Computed values

formula, symmetry, case, theory, remark, surface energy [J/m²], experiment
InAuNiSn intermetallic, P3m1, "(11-20) surface plane, d_slab = 6.3 Å", GGA-PBE, -, 0.80, -
rock-salt zinc oxide, -, "(0 0 1) surface plane, d_slab = 10.8 Å", WC, doubtful: it includes the strain energy of another functional's geometry, 0.84, -
SnMgSTe, R3m, "(11-20) surface plane, d_slab = 18.3 Å", DFT-LDA, -, 0.52, -
copper, Fm-3m, "(0 0 1) surface plane, d_slab = 10.7 Å", DFT-LDA, doubtful: it includes the strain energy of another functional's geometry, 2.00, Cu (Fm-3m): mean surface energy = 1.65 J/m² (solid-vapor)
trigonal yttrium oxysulphide, -, "(11-20) surface plane, d_slab = 7.5 Å", MACE-MPA-0 (machine-learned potential), -, 1.10, -
YTaC2 (yttrium tantalum carbide), R-3m, "(11-20) surface plane, d_slab = 6.5 Å", GGA-PBE, doubtful: it includes the strain energy of another functional's geometry, 2.32, -
MgCdZnTe3 (magnesium cadmium zinc telluride), P63mc, "(10-10) surface plane, d_slab = 3.9 Å", PET-OMAD-S (machine-learned potential), -, 0.25, -
ZrSi3O8, Cmmm, "(1 0 0) surface plane, d_slab = 9.1 Å", SevenNet-l3i5+D3(BJ) (machine-learned potential), -, 1.44, -
GaAs, R-3m, "(0001) surface, 13.3 Å film", PBEsol+D3, doubtful: it includes the strain energy of another functional's geometry, 1.40, "GaAs (zinc-blende, F-43m): surface energy = 0.86 J/m² ((110) face)"
FeTeSe, Pmn21, "(1 0 0) surface plane, d_slab = 9.3 Å", r2SCAN meta-GGA, doubtful: it includes the strain energy of another functional's geometry, 1.13, -
BaSn5 intermetallic, P6/mmm, "(11-20) surface plane, d_slab = 10.7 Å", DFT-LDA, doubtful: it includes the strain energy of another functional's geometry, 0.57, -
holmium bismuthide, Fm-3m, "(0 0 1) surface plane, d_slab = 6.3 Å", WC, doubtful: it includes the strain energy of another functional's geometry, 0.54, -
Cd2SSe, P3m1, "(11-20) surface plane, d_slab = 6.3 Å", MS2, doubtful: it includes the strain energy of another functional's geometry, 0.35, -
wurtzite aluminum nitride, -, "(10-10) surface plane, d_slab = 10.8 Å", GGA-PBEsol, doubtful: it includes the strain energy of another functional's geometry, 2.25, -
NaIn intermetallic, Pm-3m, "(1 1 0) surface plane, d_slab = 10.7 Å", PET-OMAD-S (machine-learned potential), -, 0.16, -
Ga2GeSiO7, Cm, "(0 1 0) surface plane, d_slab = 4.1 Å", DFT-LDA, doubtful: it includes the strain energy of another functional's geometry, 2.14, -
hafnium titanate, C2/m, "(1 0 0) surface plane, d_slab = 5.0 Å", GGA-PBEsol, -, 1.11, -
WMoGeSi3, P4mm, "(110) surface, 6.8 Å film", PET-OMat-S (machine-learned potential), -, 1.85, -
Co4SiGe3, Cm, "(0 1 0) surface plane, d_slab = 5.5 Å", GGA-PBEsol, -, 1.96, -
YInN2 (yttrium indium nitride), P4/mmm, "(1 1 0) surface plane, d_slab = 4.8 Å", GGA-PBE, -, 0.76, -
HfVSi, P4/nmm, "(100) surface, 7.2 Å film", r2SCAN meta-GGA, -, 2.78, -
AlGaAsP, Cm, "(0 1 0) surface plane, d_slab = 5.9 Å", r2SCAN+D4, -, 1.04, -
NbWSi4 (niobium tungsten silicide), Cmmm, "(1 0 0) surface plane, d_slab = 4.6 Å", PET-OMat-S (machine-learned potential), -, 1.82, -
Ru2Rh intermetallic, C2/c, "(0 0 1) surface plane, d_slab = 10.6 Å", GGA-PBE, doubtful: it includes the strain energy of another functional's geometry, 2.42, -
rock-salt scandium nitride, -, "(1 1 0) surface plane, d_slab = 16.0 Å", GGA-PBEsol, doubtful: it includes the strain energy of another functional's geometry, 2.86, -
GaAlAs2 (gallium aluminum arsenide), Cm, "(0 1 0) surface plane, d_slab = 8.0 Å", MACE-MPA-0 (machine-learned potential), -, 0.55, -
sodium telluride, Pnma, "(0 1 0) surface plane, d_slab = 7.2 Å", MACE-MPA-0 (machine-learned potential), -, 0.34, -
manganese distannide, I4/mcm, "(1 0 1) surface plane, d_slab = 10.3 Å", CHGNet 0.3.0 (machine-learned potential), -, 0.42, -
Ta2NbC3 (tantalum niobium carbide), P-3m1, "(10-10) surface plane, d_slab = 5.4 Å", PET-OMAD-S (machine-learned potential), -, 3.66, -
HgCdSeTe, R3m, "(11-20) surface plane, d_slab = 8.9 Å", GGA-PBEsol, -, 0.20, -
tetragonal SrC2, I4/mmm, "(110) surface, 14.6 Å film", r2SCAN meta-GGA, -, 0.42, -
BaSnGe2 (barium tin germanide), Cmcm, "(0 0 1) surface plane, d_slab = 5.2 Å", DFT-LDA, -, 0.59, -